short-circuited NiSi2(111)/AlN(0001)/NiSi2(111) capacitor with a wurtzite film and Si-terminated electrodes, 8 cation planes thick, fluorite-type NiSi2 strained to fit the film, abrupt single-domain model, at the interface that the polarization points toward; r2SCAN+rVV10 (remark: not checked against measurements; the electrode is strained by up to 5.8%; an electrode reconstructed); areal density of Al(film)–Ni(electrode) contacts: 3.0 per nm²; shortest Al(film)–Ni(electrode) distance: 2.47 Å; average length of interfacial contacts between Al atoms of the film and Ni atoms of the electrode: 2.47 Å; areal density of Al(film)–Si(electrode) contacts: 9.0 per nm²; shortest Al(film)–Si(electrode) distance: 2.52 Å; average length of interfacial contacts between Al atoms of the film and Si atoms of the electrode: 2.52 Å